Computed values

* CsNa2ScCl6 [R3, No. 146]: PBEsol (remark: doubtful) mean electron mass 5.20 electron masses
* HfNb3S6 [R-3, No. 148]: mTASK mean electron mass 0.50 electron masses
* Cs3ClI2 [P-3m1, No. 164]: PBEsol mean electron mass 0.35 electron masses
* Na2N3Br [P4/mbm, No. 127]: optB88-vdW mean electron mass 0.58 electron masses